First-principles data

| compound | system | theory | remark | result |
|---|---|---|---|---|
| clean InP(110) | surface P atom (bonded to 3 In, and to O of the adsorbate; 0.1 Å below the adsorbate-free surface's top heavy atom) beside adsorbed atomic O, coverage 0.68 per nm² | HSE06 ΔSCF on r2SCAN+rVV10 geometries | its lab check passed, but had no case like this | core-level P 2p3/2 binding energy (from the vacuum level of the adsorbate-free surface, calibrated to one measured line) 134.59 eV; core-level P 2p3/2 binding-energy shift (relative to the substrate's own line) 1.25 eV |
| clean Rh(111) | P atom (bonded to 3 Cl, and to Rh of the surface) of intact adsorbed PCl3, coverage 1.01 per nm² | RPBE ΔSCF on r2SCAN+rVV10 geometries | its lab check passed, but had no case like this; at best metastable, as a reacted form is lower | core-level P 2p3/2 binding energy (from the Fermi level, calibrated to one measured line) 131.84 eV |